Simulation summary

| Crystal | Space group | Theory | Computed minimum direct band gap [eV] | Computed band gap including spin-orbit coupling [eV] | Computed SOC-corrected minimum direct gap [eV] |
|---|---|---|---|---|---|
| TlInCr2O8 | C2/m | HSE | 3.54 | 3.41 | 3.53 |